Calculated properties

At the r2SCAN+U+rVV10 level, the cesium titanium bromide CsTi₂Br₇ [P2₁/m, No. 11] shows a Cs 5p orbital occupancy per atom of 6.0, a band center ε_5p − E_VBM of occupied Cs states of -7.35 eV, a Ti 3d orbital occupancy per atom of 2.5, a band center ε_3d − E_VBM of occupied Ti states of -1.91 eV, a Br 4p orbital occupancy per atom of 5.4 and a band center ε_4p − E_VBM of occupied Br states of -2.36 eV.

At the r2SCAN level, the La-Pt-Ag-Al compound LaPtAgAl₂ [P4/nmm, No. 129] shows a La 5d orbital occupancy per atom of 2.1, an occupied La 5d band centre relative to E_F of -2.26 eV, a La 4f orbital occupancy per atom of 0.2, an occupied La 4f band centre relative to E_F of -1.81 eV, a Pt 5d orbital occupancy per atom of 9.0 and an occupied Pt 5d band centre relative to E_F of -3.74 eV.